* Zr5C4N in C2/m, v_C^× (site 1 of 2), 30-atom cell, μ_i = μ_i(pure element): SG4 (remark: doubtful: it includes the strain energy of another functional's geometry) ΔE_f 1.2 eV